DFT results

We ran RPBE on the (010) face of orthorhombic BAlN2 (space group #31) (10.1 Å film) (remark: doubtful: it includes the strain energy of another functional's geometry) and found that its surface energy per unit area is 5.06 J m⁻².
We ran PBEsol on the (11-20) face of hexagonal AgIn (space group #187) (6.3 Å film) and found that its surface energy per unit area is 0.62 J m⁻².
When the (010) surface of MnFe3 (space group C2/m) (6.0 Å film) is calculated with LDA (remark: doubtful), the surface energy per unit area is 3.76 J m⁻².
When the (101) face of tetragonal Cu2TlSe2 (space group #139) (3.7 Å film) is calculated with PBE (remark: doubtful: it includes the strain energy of another functional's geometry), the surface energy per unit area is 0.37 J m⁻².
When the (11-20) face of rhombohedral Cd2PI (space group #160) (8.7 Å film) is calculated with PBE+D3, the surface energy per unit area is 0.39 J m⁻².
We ran PBE on the (101) face of tetragonal SrCo2As2 (space group #139) (11.3 Å film) and found that its surface energy per unit area is 0.90 J m⁻².
When the (101) face of tetragonal PdPb2 (space group #140) (11.3 Å film) is calculated with PBE, the surface energy per unit area is 0.48 J m⁻².
When the (11-20) face of hexagonal MoP (6.4 Å film) is calculated with PBEsol (remark: doubtful: it includes the strain energy of another functional's geometry), the surface energy per unit area is 2.68 J m⁻².
We ran PET-MAD-S 1.6 (machine-learned potential) on the (11-20) face of trigonal HgZnSSe (space group #156) (6.0 Å film) and found that its surface energy per unit area is 0.23 J m⁻².
When the (100) surface of Sr2Bi (space group I4/mmm) (7.5 Å film) is calculated with PET-OMat-S (machine-learned potential), the surface energy per unit area is 0.41 J m⁻².
When the (100) face of orthorhombic WMo3C4 (space group #44) (5.8 Å film) is calculated with r2SCAN (remark: doubtful: it includes the strain energy of another functional's geometry), the surface energy per unit area is 3.70 J m⁻².
We ran LDA on the (100) surface of TiNiSi2 (space group Pmn21) (9.5 Å film) (remark: doubtful: it includes the strain energy of another functional's geometry) and found that its surface energy per unit area is 1.74 J m⁻².
We ran MACE-MPA-0 (machine-learned potential) on the (110) surface of SnS2 (space group I-42d) (13.0 Å film) and found that its surface energy per unit area is 0.42 J m⁻².
When the (001) surface of HfZrO4 (space group P-421m) (6.4 Å film) is calculated with PBE (remark: doubtful: it includes the strain energy of another functional's geometry), the surface energy per unit area is 1.41 J m⁻².
When the (010) face of monoclinic HfMoAs4 (space group #8) (10.1 Å film) is calculated with r2SCAN (remark: doubtful: it includes the strain energy of another functional's geometry), the surface energy per unit area is 1.54 J m⁻².
When the (0001) surface of hexagonal WSi2 (space group P6222) (13.3 Å film) is calculated with PBE, the surface energy per unit area is 1.90 J m⁻².
When the (11-20) face of rhombohedral PbMgSSe (space group #160) (8.0 Å film) is calculated with optB88-vdW (remark: doubtful: it includes the strain energy of another functional's geometry), the surface energy per unit area is 0.54 J m⁻².
We ran RPBE on the (110) face of zinc-blende AlAs (10.0 Å film) (remark: doubtful: it includes the strain energy of another functional's geometry) and found that its surface energy per unit area is 0.61 J m⁻².
We ran PBEsol on the (100) face of beta-tin-type InSb (space group #119) (11.6 Å film) and found that its surface energy per unit area is 0.46 J m⁻².
We ran LDA on the (11-20) face of rhombohedral MgHgTe2 (space group #160) (9.2 Å film) (remark: doubtful: it includes the strain energy of another functional's geometry) and found that its surface energy per unit area is 0.32 J m⁻².
When the (110) face of orthorhombic SnGeSSe (space group #26) (14.6 Å film) is calculated with PBEsol, the surface energy per unit area is 0.32 J m⁻².
When the (100) face of orthorhombic BaCa2As2 (space group #36) (4.6 Å film) is calculated with PBEsol, the surface energy per unit area is 0.63 J m⁻².
When the (11-20) face of hexagonal ThPd2H2 (space group #191) (9.2 Å film) is calculated with MACE-MPA-0 (machine-learned potential), the surface energy per unit area is 0.93 J m⁻².
When the (11-20) face of delta-WN (8.5 Å film) is calculated with PET-OMAD-S (machine-learned potential), the surface energy per unit area is 1.88 J m⁻².